low-density amorphous InGaZnO4 (4.75 g/cm³), O atom (bonded to 2 In and 1 Zn; 3.38 Å from the defect) at an O vacancy holding two H (charge +2; as one H on metal and a hydroxyl; the missing O was bonded to 2 In and 1 Ga; nearest metals Ga at 1.7 Å, In at 2.0 Å, In at 2.4 Å, Ga at 3.3 Å and Zn at 3.8 Å); r2SCAN meta-GGA (remark: not checked against measurements; a learned potential made the glass; without the cell's charged background, about 0.2 eV higher per unit of positive charge; with the core hole its sign may differ); initial-state O 1s binding energy relative to the average for oxygen in the defect-free film -0.42 eV; initial-state O 1s core-level binding energy shift relative to the same atom in the defect-free structure 0.07 eV
rhombohedral InGaZnO4 (R3m) with Ta substituting for 25% of the Ga (3.1×10²¹ dopants per cm³), layered Ga/Zn ordering, periodically repeated neutral impurities, r2SCAN lattice of the pure host crystal, spin-orbit coupling not included; r2SCAN meta-GGA (remark: not checked against measurements; the band is ill-defined, so it's taken as rigid; dopant states pin the Fermi level, so the carrier count is an estimate); ε_F − ε_c 2.204 eV
Mo(110)-(2×1) with 0.5 ML of O in threefold hollow sites, Al atom (bonded to 2 C and Cl, and to O of the surface) of intact adsorbed AlMe2Cl, adsorbed at a surface density of 0.89 × 10¹⁴ per cm²; PBEsol ΔSCF on r2SCAN+rVV10 geometries (remark: not checked against measurements; at best metastable, as a reacted form is lower); Al 2p3/2 CLS (reference: Al bonded to 2 C and Cl in AlMe2Cl gas, WF of the adsorbate-free surface added) -1.90 eV
the aqueous cleavage of the Ge-Sn bond of GeF3-SnH3 (a cluster model of GeSn) by OH⁻, 3 further explicit waters, etchant at 1 mol/L, associative path; LC-ωPBE-D3(BJ)/SMD//B3LYP-D4 (remark: this method missed its lab check; no saddle was found, so a constrained structure stands in for it); ΔG at 25 °C from the separated reactants to the first transition state (Ge–O bond formation with hydrogen transfer) 41.3 kJ mol⁻¹
monoclinic (P21/c) ZrO2 with Al on 3.12% and Y on 3.12% of cation sites and compensating vacancies on 1.56% of O sites, zero stress, one Zr30AlYO63 special quasirandom structure (SQS); r2SCAN+rVV10; density 5.731 g/cm3; effective frequency of the polar lattice vibrations 345 cm-1
Zn(Me-amd)(C2H5) adsorbed on Ni(111), Me-amd: N,N'-dimethylacetamidinate; optB88-vdW//rev-vdW-DF2 (remark: the same calculation in rev-vdW-DF2 missed its lab check; some starts fell apart, so it may be short-lived); adsorption energy (negative values indicate binding) -2.60 eV; formation energy relative to Zn(s), CH4(g), NH3(g) and H2(g) 3.93 eV
thermally activated (plasma-free) ALD of Al3Sc on Al3Sc(111) exposing both Al and Sc, half-cycles in the order ScI3, Al(CH3)3, doses: 10 Pa for 2 s then 100 Pa for 10 s, with 5 s purges; a mean-field microkinetic model on optB88-vdW//rev-vdW-DF2 (worse than guessing on published processes) (remark: this model missed its lab check; saturation is unsure, as dense layers rebuild the surface; no growth of Al3Sc, with solid C favoured; that may be false, as this functional puts deposition too far uphill; the co-reactant alone keeps depositing its own metal); net Al GPC at 400 °C 0.98 atoms/nm²; net Sc GPC at 400 °C 0.00 atoms/nm²
Al2O3 on In0.5Ga0.5As(001) (cation-term.), Al atom (bonded to 5 O at 1.79 to 1.91 Å; 5.5 Å into the amorphous Al2O3 from the interface) in a stack; HSE06 ΔSCF (remark: atoms' shifts narrowly missed their lab check; one small model of the interface; the alloy is an ordered stand-in; the frozen core made Al's shifts 12% off in test molecules); ΔE_B(Al 2p) referenced to the average line position inside the a-Al2O3 layer -0.01 eV
gas-phase dissociative ionization e⁻ + Rh(chd) → Rh + chd⁺ + 2 e⁻, chd: 1,3-cyclohexadiene; r2SCAN-D4//ωB97X-D3(BJ) (remark: not checked against measurements; a ground state's spin is unsure; an atom's spin-orbit lowering may be too small); 0 K thermochemical limit for the reaction 9.91 eV
amorphous InGaZnO_x (In/Ga/Zn molar ratio 3/1/1), O atom (neighbours Zn at 1.92 Å (which has 4 O), Zn at 1.94 Å (4 O), Zn at 1.96 Å (4 O), In at 2.17 Å (6 O); 2.98 Å from the defect) at an O vacancy (charge 0; the missing O was bonded to 2 In and 2 Zn; nearest metals In at 1.7 Å, Zn at 2.1 Å, In at 2.2 Å, Zn at 2.6 Å and Ga at 3.2 Å); r2SCAN with half a core hole (remark: such values missed their lab check; a learned potential made the glass); shift in the O K-edge absorption threshold with respect to the same atom without the defect -0.15 eV; centre-of-gravity shift of the O K-edge absorption spectrum with respect to the same atom in the defect-free cell -0.03 eV
Me-amd* + CH3OH* → HMe-amd* + CH3O* on the Ru(10-15) surface, HMe-amd: N,N'-dimethylacetamidine, Me-amd: N,N'-dimethylacetamidinate; r2SCAN+rVV10//rev-vdW-DF2 (remark: the same calculation in rev-vdW-DF2 missed its lab check; no saddle, as the path falls straight to the products); forward barrier on the proposed reaction coordinate, measured from the reactants adsorbed apart from each other 0.44 eV
m-phase (P21/c) HfO2(001) capacitor with W(110) top and bottom electrodes shorted together, 8 cation planes thick, clamped to the polar phase's lattice, twofold axis a along the polar phase's long axis, bcc W strained to fit the film, abrupt single-domain model; RPBE on r2SCAN+rVV10 geometries (remark: not checked against measurements); absolute value of the out-of-plane field E_z in the film 0.1 MV/cm
MoSi2 (I4/mmm), Au migration by the vacancy mechanism, on Si's site, paired with a vacancy of Si; PBEsol on r2SCAN geometries (remark: not checked against measurements; may not be converged with the cell's size); vacancy–solute binding energy, positive for attraction -0.17 eV
β-Ga2O3 (C2/m) with substitutional B_Ga at a concentration of 1.6×10²¹ cm⁻³ (4.17% of Ga sites), periodic array of neutral dopants, site beside 4 O, at the undoped r2SCAN lattice, a competing form, site symmetry m; r2SCAN meta-GGA (remark: not checked against measurements); energy relative to the preferred form with site symmetry m 0.20 eV; interatomic distance from B averaged over its first nearest neighbors (1NN) 1.547 Å; shortest distance from B to an atom in its first coordination shell 1.519 Å; longest B nearest-neighbor bond length 1.622 Å; shift of B away from its nominal lattice site 0.07 Å
scandium aluminum nitride (ScAl7N8) (No. 8), interstitial molybdenum, chemically ordered alloy; HSE06 hybrid DFT (remark: a lower state may be missing; this method missed its lab check on levels); photoluminescence linewidth at room temperature for recombination of a valence-band hole with the defect in charge state +1 0.56 eV
amorphous SiO2 with 4.1 OH/nm², reaction O-H* + Hf(MeCp)2Me(OMe) → O-Hf(MeCp)2(OMe)* + CH4 (Hf(MeCp)2Me(OMe) = methoxo(methyl)bis(methylcyclopentadienyl)hafnium) at a full inhibitor layer of (dimethylamino)trimethylsilane (bound by SiMe3(NMe2) + H* → SiC3H9* + C2H7N; 2.8 per nm²), less one molecule per cell,, 1.45 nm² supercell, gas pressure 10 Pa; transition-state theory on optB88-vdW//r2SCAN+rVV10 (remark: not checked against measurements; one patch of a glass that a learned potential made; the slab has a lower form; with estimated vibrations); log10 of the site-normalized net reaction rate in s⁻¹ at 150 °C, with competing channels neglected -5.9; log10 of the site-normalized net reaction rate in s⁻¹ at 250 °C, with competing channels neglected -5.4; log10 of the site-normalized net reaction rate in s⁻¹ at 350 °C, with competing channels neglected -5.2